{"compound": "tetragonal La2Rh3IrAs4", "space_group": "P-4m2, No. 115", "system": "Mössbauer signal from 193Ir nuclei", "method": "r2SCAN", "quadrupole splitting (QS) at the Ir site [mm/s]": -2.45, "Vzz at the Ir nucleus [×10²¹ V/m²]": -15.9, "EFG asymmetry parameter η at the Ir site": 0.00}
{"compound": "Ir2ZrAl", "space_group": "I4/mmm", "system": "193Ir Mössbauer spectrum", "method": "r2SCAN", "quadrupole splitting (QS) at the Ir site [mm/s]": 1.54, "Vzz at the Ir nucleus [×10²¹ V/m²]": 10.0, "EFG asymmetry parameter η at the Ir site": 0.00}
{"compound": "tetragonal YRhIrGa2", "space_group": "I-4m2, No. 119", "system": "Mössbauer signal from 193Ir nuclei", "method": "r2SCAN", "quadrupole splitting (QS) at the Ir site [mm/s]": 1.70, "Vzz at the Ir nucleus [×10²¹ V/m²]": 11.0, "EFG asymmetry parameter η at the Ir site": 0.00}
{"compound": "orthorhombic CaAu2F8", "space_group": "Pnnm, No. 58", "system": "Mössbauer signal from 197Au nuclei", "method": "r2SCAN", "quadrupole splitting (QS) at the Au site [mm/s]": -2.10, "Vzz at the Au nucleus [×10²¹ V/m²]": -19.5, "EFG asymmetry parameter η at the Au site": 0.29}
{"compound": "tetragonal PdIrO4", "space_group": "I4_1md, No. 109", "system": "Mössbauer signal from 193Ir nuclei", "method": "r2SCAN", "quadrupole splitting (QS) at the Ir site [mm/s]": -3.34, "Vzz at the Ir nucleus [×10²¹ V/m²]": -20.3, "EFG asymmetry parameter η at the Ir site": 0.64}
{"compound": "Pd2IrTe6", "space_group": "C2/m", "system": "193Ir Mössbauer spectrum", "method": "r²SCAN+rVV10", "quadrupole splitting (QS) at the Ir site [mm/s]": 2.08, "Vzz at the Ir nucleus [×10²¹ V/m²]": 13.5, "EFG asymmetry parameter η at the Ir site": 0.11}
{"compound": "tetragonal NiAuIn4", "space_group": "P4/mmm, No. 123", "system": "Mössbauer signal from 197Au nuclei", "method": "r2SCAN", "quadrupole splitting (QS) at the Au site [mm/s]": -0.34, "Vzz at the Au nucleus [×10²¹ V/m²]": -3.19, "EFG asymmetry parameter η at the Au site": 0.00}
{"compound": "rhombohedral Y2IrZn16", "space_group": "R3m, No. 160", "system": "Mössbauer signal from 193Ir nuclei", "method": "r2SCAN", "quadrupole splitting (QS) at the Ir site [mm/s]": -0.33, "Vzz at the Ir nucleus [×10²¹ V/m²]": -2.15, "EFG asymmetry parameter η at the Ir site": 0.00}